Computed values

beta-Si3N4, Bi replacing Si, charge 0, spin 1/2, about Cs symmetry, nucleus: Bi with 4 N at 2.09 to 2.11 Å, part of the defect, 2.11 Å from the atom with the most spin by r2SCAN on HSE06 geometries (remark: this charge is never the stable one; the isotropic part lacks core polarization) => A_iso(²⁰⁹Bi) 24847 MHz, b for ²⁰⁹Bi (A∥ = a + 2b) -34.2 MHz
diamond cubic Si, Bi–vacancy pair (E center), charge 0, spin 1/2, about Cs symmetry, nucleus: Bi with 3 Si at 2.71 Å, part of the defect, 3.35 Å from the atom with the most spin by DD-PBE0 on HSE06 geometries (remark: the ground state is unsure; may be spin-contaminated; the isotropic part lacks core polarization) => A_iso(²⁰⁹Bi) 1224 MHz, b for ²⁰⁹Bi (A∥ = a + 2b) 36.7 MHz